First-principles data

Task: estimate the r²SCAN result for WPd2Pt3 in Cmmm.
Answer: formation energy per atom -0.20 eV/atom

Task: estimate the r²SCAN result for In3Ga8Sn in P3m1.
Answer: formation energy per atom 0.14 eV/atom

Q: What does r²SCAN+rVV10 give for NaLuP2Se6 in P-31c?
A: The formation energy per atom is -0.86 eV/atom.

Task: estimate the r²SCAN result for Ni8Zn2As in Immm.
Answer: formation energy per atom -0.07 eV/atom

Task: estimate the r²SCAN result for FeRhPd2 in P4mm.
Answer: formation energy per atom -0.10 eV/atom

Task: estimate the r²SCAN result for La2O2(CO3) in Cmcm.
Answer: formation energy per atom -3.03 eV/atom

Q: What does r²SCAN+rVV10 give for C18H12AuS12 in P-1?
A: The formation energy per atom is 0.11 eV/atom.

Q: What does r²SCAN give for Sc3PtN in Cmcm?
A: The formation energy per atom is -1.40 eV/atom.

Q: What does r²SCAN give for Na2Au in I4/mcm?
A: The formation energy per atom is -0.28 eV/atom.

Q: What does r²SCAN+rVV10 give for Rb2SeS3 in C2/c?
A: The formation energy per atom is -0.78 eV/atom.

Task: estimate the r²SCAN result for Sc12Mn5C15 in P-62m.
Answer: formation energy per atom -0.46 eV/atom

Task: estimate the r²SCAN result for Rb2LaZn3F12 in R-3m.
Answer: formation energy per atom -2.97 eV/atom

Task: estimate the r²SCAN+rVV10 result for Ba3Ge2Te6 in I4/mmm.
Answer: formation energy per atom -1.10 eV/atom

Q: What does r²SCAN+rVV10 give for BaCaSn2Cl8 in P-1?
A: The formation energy per atom is -2.00 eV/atom.

Task: estimate the r²SCAN result for NiAs-type ZrTe.
Answer: formation energy per atom -0.96 eV/atom

Q: What does r²SCAN give for Sr2Zn3In5 in Ibam?
A: The formation energy per atom is -0.40 eV/atom.

Q: What does r²SCAN give for LaSc5In4 in P4/mmm?
A: The formation energy per atom is -0.42 eV/atom.

Q: What does r²SCAN give for AgMn2S4 in P2/m?
A: The formation energy per atom is -0.68 eV/atom.

Q: What does r²SCAN give for ZnAs2O4 in P42/mbc?
A: The formation energy per atom is -1.38 eV/atom.

Task: estimate the r²SCAN+rVV10 result for Ba2CaLaS4 in P2/m.
Answer: formation energy per atom -2.42 eV/atom

Task: estimate the r²SCAN+rVV10 result for K3Ac3HfS8 in R-3m.
Answer: formation energy per atom -2.09 eV/atom

Task: estimate the r²SCAN result for Mg4ZrAg5 in P4/mmm.
Answer: formation energy per atom -0.17 eV/atom

Q: What does r²SCAN+rVV10 give for CdSb2H4F16 in P-1?
A: The formation energy per atom is -2.23 eV/atom.

Q: What does r²SCAN give for Mg2AgGa2 in C2/m?
A: The formation energy per atom is -0.13 eV/atom.

Task: estimate the r²SCAN result for WMnIr6 in P-6m2.
Answer: formation energy per atom -0.31 eV/atom

Q: What does r²SCAN give for La4Ti3O12 in P-1?
A: The formation energy per atom is -3.57 eV/atom.

Q: What does r²SCAN give for Cu2Hg2SF6 in Fd-3m?
A: The formation energy per atom is -1.50 eV/atom.

Task: estimate the r²SCAN+rVV10 result for NiTeSe in P3m1.
Answer: formation energy per atom -0.29 eV/atom

Task: estimate the r²SCAN result for Cs2Cu2CrS4 in P42/mcm.
Answer: formation energy per atom -0.95 eV/atom

Q: What does r²SCAN+rVV10 give for Tb7IrBr12 in R-3?
A: The formation energy per atom is -1.88 eV/atom.

Q: What does r²SCAN+U give for CsAgNpCl6 in Imma?
A: The formation energy per atom is -1.79 eV/atom.

Task: estimate the r²SCAN result for Ti2NbGa2 in P4/mbm.
Answer: formation energy per atom -0.43 eV/atom